Computed values

Compound, Symmetry, System, Functional, Lowest ω_opt(Γ) (< 0 if imaginary) [cm⁻¹]
CuGaAsF, I2_12_12_1, -, PET-MAD-S 1.6 (machine-learned potential), 40.72
PbZn4S5, I4/mmm, -, PET-OMat-S (machine-learned potential), -146.8
TaW2MoN4, P-3m1, -, MACE-MPA-0 (machine-learned potential), 77.00
ordered Ge0.25Si0.75O2, Cmmm, +1.5% isotropic strain within the (010) plane, rigid-ion Morse (force field), 168.8
TiMoN2, P-3m1, -, PET-OMat-S (machine-learned potential), 191.6
PtRh3CuAl3, P4mm, -, PET-OMat-S (machine-learned potential), 77.72
cubic ReO3, Pm-3m, "+1.5% biaxial strain in the (110) plane, other dimensions held", PBEsol, 331.7
NbAs, I4_1md, -, SevenNet-l3i5 (machine-learned potential), 129.0
GaAlSbBi, Pmm2, -, PBE, 45.14
ZrSe2, Fm-3m, -, vdW-DF-cx, 120.2
wurtzite InP, P6_3mc, -, BLYP+D3, 47.24
Co2InNi, Cmmm, -, MACE-MPA-0 (machine-learned potential), -67.81
K2MgPbO4, F-43m, -, MACE-MPA-0 (machine-learned potential), -167.2
P, -, "two-dimensional crystal, +1.6% in-plane biaxial strain", MS2, 156.4
ZrSnO4, Cmmm, -, MACE-MPA-0 (machine-learned potential), 115.9
KCaLuH6, P-6m2, -, PBEsol, -708.6
Zn3SSe2, I-4m2, -3% uniaxial strain parallel to [001], Stillinger-Weber (force field), 93.18
CaSrSn2O6, Fm-3m, -, MACE-MPA-0+D3(BJ) (machine-learned potential), -221.8
InGaPAs, P3m1, -, PBEsol, 51.96
Al2Sc2InN5, C2/m, -, PET-OMat-S (machine-learned potential), 131.3
KYF2I2, R3m, -, SevenNet-l3i5+D3(BJ) (machine-learned potential), 35.58
ordered Zr0.125Hf0.875Si, Cmmm, -, PET-OMat-S (machine-learned potential), -45.93
HfZrN2, P4/nmm, -, PET-MAD-S 1.6 (machine-learned potential), 92.16
full-Heusler NbFe2Al, -, +0.75% isotropic strain within the (001) plane, PBE, 222.3